crystal; case; method; distance from the In atom to its nearest neighbour, Se (charge +1) [Å]; displacement of the In atom from the lattice site (charge +1) [Å]
zinc-blende ZnSe; In substituting for Zn; r2SCAN; 2.55; 0.03